{"formula": "amorphous In-Ga-Zn oxide (In:Ga:Zn = 4:1:1)", "case": "O atom (neighbours Ga at 1.85 Å (which has 5 O), In at 2.17 Å (6 O), In at 2.23 Å (7 O), Zn at 2.46 Å (5 O); 2.44 Å from the defect) at interstitial H (charge -1; as H on metal; nearest metals Zn at 1.6 Å, In at 1.9 Å, Ga at 2.8 Å, In at 2.9 Å and Ga at 3.0 Å)", "xc": "r²SCAN", "remark": "not checked against measurements; a learned potential made the glass; usually not the lowest form at this charge; includes a lasting rearrangement of the glass; without the cell's charged background, about 0.2 eV higher per unit of positive charge; with the core hole its sign may differ", "initial-state O 1s binding-energy shift (relative to its element's mean in the defect-free film) [eV]": -0.90, "initial-state O 1s binding-energy shift (relative to the same atom without the defect) [eV]": -0.56}